DFT results

Compound	Case	Method	Remark	Intensity-weighted mean harmonic frequency [cm^-1]
SiO2(101) (α-cristobalite, 4.9 single silanols/nm²)	band of the rock of CH3 bonded to N (mixed with the antisymmetric N-C stretch of CH3 bonded to N; bend of OH bonded to Si; the 2nd highest in wavenumber of 3 such; 10 modes per cell) at the reacting site after the step O-SiMe3* + Sn(NMe2)4 → O-Sn(NMe2)3* + SiMe3(NMe2) (earlier: SiMe3(NMe2) binds at O-H and loses NMe2 as HNMe2), 1.6 nm² cell	rev-vdW-DF2	such values missed their lab check in r2SCAN+rVV10; the product may have lower forms	1085